ZnInGaO4 in R3m, B on O's site, ordered model, (3 Ga + 1 Zn)-coordinated O site, charge +3, B relaxed off the site, like an interstitial beside a vacancy, no free-carrier scattering, 1e20 defects/cm³, averaged over directions; r²SCAN + T-matrix and Boltzmann transport (remark: this method missed its lab check on dopants that give free carriers; the real, disordered material conducts heat much less well; its structure depends on the supercell's size); lattice thermal conductivity κL at room temperature in the mass-only approximation for defect scattering: 24.0 W/(m K)
alpha-alumina, interstitial carbon atom, charge state -2, free-carrier scattering neglected, directionally averaged; HSE06 (partly with r²SCAN force constants) + T-matrix and Boltzmann transport (remark: the same calculation in r2SCAN missed its lab check on dopants that give free carriers; the defect's scattering is probably a little low); lattice thermal conductivity at room temperature for a defect concentration of 1 × 10¹⁷ cm⁻³: 37.3 W/(m K); κph (T = 300 K, n_def = 1 × 10¹⁸ cm⁻³): 37.1 W/(m K); κL at room temperature with 1 × 10¹⁹ defects/cm³: 35.4 W/(m K); lattice thermal conductivity (LTC) with 1 × 10^20 defects/cm^3 at room temperature: 26.2 W/(m K); phonon heat conductivity for 1 × 10²¹ defects per cubic centimeter at room temperature: 12.3 W/(m K)
4H-SiC in P63mc, Ir on C's site, 4H polytype, quasi-cubic (k) C site, charge -1, Ir relaxed off the site, no free-carrier scattering, 1e20 defects/cm³, averaged over directions; HSE06 (partly with r²SCAN force constants) + T-matrix and Boltzmann transport (remark: the same calculation in r2SCAN missed its lab check on dopants that give free carriers; from a small supercell, whose images affect the defect strongly); lattice thermal conductivity κL at room temperature in the mass-only approximation for defect scattering: 136 W/(m K)
indium phosphide, substitutional chromium on the indium site, neutral charge state, spin moment 3 μB, defect density 1×10²⁰ cm⁻³; HSE06 (partly with r²SCAN force constants) + T-matrix and Boltzmann transport (remark: the same calculation in r2SCAN missed its lab check; leaves out scattering by the defect's spin or reorientation; rough, as its electronic state depends on the k-points; rough, as an atom is too loosely held to be harmonic); κL (300 K, boundary MFP 20 nm): 3.52 W/(m K); κL (300 K, boundary MFP 100 nm): 6.56 W/(m K); κL (300 K, boundary MFP 1000 nm): 9.05 W/(m K)